CdZrO3 (R3c) by PBEsol -> computed band gap 2.62 eV